DFT results

crystal & symmetry & functional & remark & mean electronic relative permittivity & long-wavelength refractive index (mean over directions) \\
\hline
rubidium silver silicide (RbAgSi₂) & P4/mmm, tetragonal & AM05 & doubtful & 4.907 & 2.215 \\